Simulation summary

According to r2SCAN with spin-orbit coupling, MoAl4 [Cm] has an electronic band gap (r2SCAN meta-GGA, SOC included) of 0.00 eV.

According to DFT-r2SCAN, Ta4FeGe [P4/mcc] has an average volume per atom of 16 Å³ per atom.

At the DFT-r2SCAN level, SrFeSbO5 [C2/c] shows a maximum local magnetic moment of 3.68 μ_B, a saturation magnetization of 0.00 T and a magnetic energy difference ΔE = E_other − EFM (lowest-energy other order) of -28 meV per magnetic atom.

At the DFT-r2SCAN level, a Zr3GaC(010) slab [Cmcm] shows a WF of 3.9 eV.

According to DFT-r2SCAN, a Ti5CuGa3(11-22) slab [P63/mcm] has a surface energy σ of 1.8 J/m².

At the DFT-r2SCAN level, ordered Sc0.5In0.5N [P-4m2] shows a formation enthalpy of -1.0 eV per atom.

At the DFT-HSE06 level, Ba4TiSn3Si12O36 [P312] shows a theoretical band gap Eg of 5.3 eV.

At the r2SCAN+rVV10 level, Tl2CdGeTe4 [I-42m] shows a κ_lat along the a axis at 300 K from the phonon Boltzmann equation in r2SCAN of 0.25 W/(m K), a lattice thermal cond. κ_latt ∥ b (T = 300 K, r2SCAN, Boltzmann eq.) of 0.25 W/(m K), a κph ∥ c (300 K, BTE, r2SCAN) of 0.57 W/(m K), a MFP below which phonons contribute 50% of κ_lat at 300 K (r²SCAN, BTE) of 2.8 nm, a directionally averaged lattice thermal conductivity κl at 300 K for a monoisotopic composition (Peierls–Boltzmann equation, r2SCAN) of 0.36 W/(m K) and a relative weight of four-phonon processes in the scattering of heat-conducting phonons at 300 K (r2SCAN Boltzmann transport) of 30.4 %.

According to DFT-HSE06, SrZrO3 [Pnma] has a theoretical minimum direct band gap of 5.38 eV and a bandgap calculated with spin–orbit coupling (SOC) of 5.33 eV.

At the PBEsol, Reuss's bound at 300 K level, ScCo2B2 [I4/mmm] shows a PBEsol Reuss bulk modulus KR at 300 K of 194.0 GPa.

At the DFT-r2SCAN level, Th3Mn [Cmcm] shows a maximum local magnetic moment of 3.68 μ_B, a saturation magnetization of 0.00 T, an abs(P(EF)) of 0.00 % and a magnetic energy difference ΔE = E_other − EFM (lowest-energy other order) of -10 meV per magnetic atom.

At the DFT-r2SCAN level, AgInSnS4 [Imma] shows an average volume per atom of 23 Å³ per atom.

At the r2SCAN+rVV10, harmonic level, Y3Au4Zn2 [Amm2] shows a one-dimensional root-mean-square displacement of zinc at 298 K from r2SCAN of 0.106 Å.

At the r2SCAN's bands fitted to HSE06's (with spin-orbit coupling) level, ordered MgSn0.5Si0.5As2 [I-4] shows a SOC-included HSE06 gap of the input bands of 1.80 eV.

According to r2SCAN+U, Li4Ni3Ti3Sb2O16 [C2] has an average volume per atom of 11 Å³ per atom.

At the r2SCAN's bands fitted to HSE06's (with spin-orbit coupling) level, alpha-BaCu2Se2 shows a SOC-included HSE06 gap of the input bands of 1.65 eV.